Calculated properties

The (010) surface of MoPt2-type Pt₂V (7.6 Å slab) was studied in MEAM (force field), where its surface energy γ equals 2.7 J m⁻².
The (001) surface of IrPd2NiGe2 [P-4m2] (6.4 Å film) was studied in PBEsol, where its surface energy γ equals 1.4 J m⁻².
The (100) surface of cobalt zirconium silicide Co₂ZrSi₂ [I4/mmm] (3.7 Å slab) was studied in vdW-DF-cx (remark: doubtful: it includes the strain energy of another functional's geometry), where its surface energy γ equals 2.9 J m⁻².
The (010) surface of niobium vanadium oxide NbVO₅ [Cm] (5.6 Å slab) was studied in PET-MAD-S 1.6 (machine-learned potential), where its surface energy γ equals 0.6 J m⁻².
Within r²SCAN, the (0001) surface of trigonal Te [P3₁21] (4.0 Å slab) is found to have a surface energy γ of 0.4 J m⁻².
Within PBEsol+D3(BJ), the (11-20) surface of CuSTeZn [R3m] (7.6 Å slab) (remark: doubtful: it includes the strain energy of another functional's geometry) is found to have a surface energy γ of 0.7 J m⁻².
The (11-20) surface of Y4CdAs4S [R3m] (9.0 Å film) was studied in LDA (remark: doubtful: it includes the strain energy of another functional's geometry), where its surface energy γ equals 0.7 J m⁻².
The (11-20) surface of CdHgSeTe [R3m] (4.6 Å film) was studied in MACE-MPA-0+D3(BJ) (machine-learned potential), where its surface energy γ equals 0.3 J m⁻².
Within r²SCAN, the (110) surface of GeSe₂Sn [Cmc2₁] (4.2 Å slab) is found to have a surface energy γ of 0.1 J m⁻².
Within PBE, the (110) surface of Se₂Si [I-42d] (10.6 Å slab) is found to have a surface energy γ of 0.4 J m⁻².
Within MACE-MPA-0 (machine-learned potential), the (11-20) surface of HfZr intermetallic [P-6m2] (8.0 Å slab) is found to have a surface energy γ of 1.8 J m⁻².
Within PBE, the (11-20) surface of CoNiSi4 [R-3m] (3.8 Å film) is found to have a surface energy γ of 1.4 J m⁻².
The (010) surface of Hg₃SeTe₄Zn₂ [Cm] (9.0 Å slab) was studied in r²SCAN (remark: doubtful: it includes the strain energy of another functional's geometry), where its surface energy γ equals 0.2 J m⁻².
The (100) surface of TiSnAs2Te2 [Imm2] (3.6 Å film) was studied in PBE, where its surface energy γ equals 0.3 J m⁻².
The (010) surface of TaMo₄ intermetallic [Fmmm] (9.1 Å slab) was studied in LDA (remark: doubtful: it includes the strain energy of another functional's geometry), where its surface energy γ equals 3.1 J m⁻².
The (010) surface of ClCu₂I [Pmc2₁] (7.0 Å slab) was studied in PBE+D3(BJ) (remark: doubtful: it includes the strain energy of another functional's geometry), where its surface energy γ equals 0.1 J m⁻².
The (11-20) surface of LiPd intermetallic [P-6m2] (9.6 Å slab) was studied in PET-OMat-S (machine-learned potential), where its surface energy γ equals 1.1 J m⁻².
Within r²SCAN, the (100) surface of potassium sodium chloride K₂Na₃Cl₅ [I4/mmm] (4.2 Å slab) is found to have a surface energy γ of 0.3 J m⁻².
The (001) surface of zirconium titanium nitride ZrTi₄N₅ [Immm] (15.2 Å slab) was studied in optB88-vdW (remark: doubtful: it includes the strain energy of another functional's geometry), where its surface energy γ equals 3.0 J m⁻².
Within PBEsol, the (010) surface of AlAsGa₂P₂ [Cm] (3.9 Å slab) is found to have a surface energy γ of 0.7 J m⁻².
The (10-10) surface of titanium molybdenum nitride TiMoN₂ [P-3m1] (4.9 Å slab) was studied in PET-OMat-S (machine-learned potential), where its surface energy γ equals 1.5 J m⁻².
The (110) surface of MgCdSe2 [I-42d] (12.7 Å film) was studied in PBE+D3 (remark: doubtful: it includes the strain energy of another functional's geometry), where its surface energy γ equals 0.5 J m⁻².
The (0001) surface of potassium oxide K₂O [P-3] (9.1 Å slab) was studied in PBE+D3(BJ) (remark: doubtful: it includes the strain energy of another functional's geometry), where its surface energy γ equals 0.3 J m⁻².
Within EAM (force field), the (010) surface of TaMo₅ intermetallic [Cmmm] (20.2 Å slab) is found to have a surface energy γ of 2.1 J m⁻².
Within optB88-vdW, the (010) surface of zirconium titanium silicide ZrTiSi₄ [P2₁/m] (7.3 Å slab) (remark: doubtful: it includes the strain energy of another functional's geometry) is found to have a surface energy γ of 1.7 J m⁻².
The (11-20) surface of AlGa₂P₂Sb [P3m1] (4.1 Å slab) was studied in PET-MAD-S 1.6 (machine-learned potential), where its surface energy γ equals 0.6 J m⁻².
The (11-20) surface of CCrNZr [P3m1] (9.1 Å slab) was studied in LDA (remark: doubtful: it includes the strain energy of another functional's geometry), where its surface energy γ equals 1.3 J m⁻².
The (100) surface of Cs₄FP [Pmn2₁] (5.7 Å slab) was studied in PBEsol, where its surface energy γ equals 0.1 J m⁻².
The (10-10) surface of SSn₃Te₂ [P-3m1] (7.5 Å slab) was studied in PBEsol, where its surface energy γ equals 0.4 J m⁻².
The (110) surface of zinc-blende FeN (6.0 Å slab) was studied in r²SCAN (remark: doubtful: it includes the strain energy of another functional's geometry), where its surface energy γ equals 1.7 J m⁻².
Within r²SCAN, the (100) surface of BiO₄P [Cmcm] (10.5 Å slab) is found to have a surface energy γ of 0.5 J m⁻².
Within SevenNet-0 (machine-learned potential), the (110) surface of fluorite-type CoSi₂ (9.4 Å slab) is found to have a surface energy γ of 1.0 J m⁻².